Q: What does r²SCAN+rVV10 give for trigonal Gd2PI2 (space group P-3m1, trigonal) (orbitals: Gd I P)?
A: The Gd s-orbital weight at E_F in the free-standing layer is 0.00 %, the Gd d contribution to the monolayer DOS at the Fermi level is 76 %, the relative Gd f-orbital weight at the Fermi level of a freestanding single layer is 9 %, the I s-orbital weight at E_F in the free-standing layer is 0.00 %, the I p contribution to the monolayer DOS at the Fermi level is 7 % and the P s-orbital weight at E_F in the free-standing layer is 0.00 %.